Compound  Space group  Theory  Result
tetragonal CaCrSb  P4/nmm  r2SCAN+rVV10  volumetric mass density 4.84 g/cm³; energy relative to competing phases 39 meV per atom; cohesion energy 3.61 eV atom⁻¹
tetragonal ThP$_2$  I4mm  r²SCAN  volumetric mass density 7.23 g/cm³; energy relative to competing phases 13 meV per atom; cohesion energy 5.49 eV atom⁻¹; electronic DOS g(E$_F$) 0.36 per eV per atom
trigonal Ba$_2$EuO$_3$  P$\bar{3}$m1  r2SCAN+rVV10  volumetric mass density 6.92 g/cm³; energy relative to competing phases 23 meV per atom; cohesion energy 5.47 eV atom⁻¹; electronic DOS g(E$_F$) 0.60 per eV per atom
monoclinic Ag$_2$TeO$_6$  C2/m  r²SCAN  volumetric mass density 6.68 g/cm³; energy relative to competing phases 216 meV per atom; cohesion energy 3.10 eV atom⁻¹; electronic DOS g(E$_F$) 0.24 per eV per atom
TaReB2  Amm2  r²SCAN  volumetric mass density 15.33 g/cm³; energy relative to competing phases 146 meV per atom; cohesion energy 7.48 eV atom⁻¹; electronic DOS g(E$_F$) 0.39 per eV per atom
rhombohedral NaPrTc$_2$O$_6$  R32  r²SCAN  volumetric mass density 6.38 g/cm³; energy relative to competing phases -16 meV per atom
monoclinic NaCuGe$_2$O$_6$  Cm  r2SCAN+rVV10  volumetric mass density 4.58 g/cm³; cohesion energy 4.63 eV atom⁻¹
orthorhombic HoHgCd  Immm  r²SCAN  volumetric mass density 11.26 g/cm³; energy relative to competing phases 59 meV per atom; electronic DOS g(E$_F$) 0.59 per eV per atom